First-principles data

At the PBE0-D3(BJ) level, the gas-phase reaction GaBr2 → GaBr + Br shows a Ga-Br bond length to the leaving ligand in the reactant of 2.308 Å, a total Wiberg-Mayer bond order to the leaving ligand of 1.10, a relaxed bond stiffness (inverse compliance) of the bond being cleaved of 168 N/m, a total Bader charge of the departing ligand in the reactant complex of -0.48 e and a De (frozen fragment geometries) of 177 kJ mol⁻¹.

According to PBE0-D3(BJ), the gas-phase reaction GaBr3 → GaBr2 + Br has a Ga-Br bond length to the leaving ligand in the reactant of 2.251 Å, a total Wiberg-Mayer bond order to the leaving ligand of 1.05, a relaxed bond stiffness (inverse compliance) of the bond being cleaved of 221 N/m, a total Bader charge of the departing ligand in the reactant complex of -0.47 e and a De (frozen fragment geometries) of 353 kJ mol⁻¹.